DFT results

PBEsol predicts that Si on Hf's site in a stack of monoclinic HfO2(001) between TiN(111) electrodes (2.4 Å from the electrode's outer plane at interface 1, at a site bonded to 6 O, 6.3×10¹³ per cm²) (remark: one site in one model; the defect moves or rebonds away from this site; not checked against measurements) has a formation energy at the electrode Fermi level, referenced to Si and hcp Hf of 2.95 eV.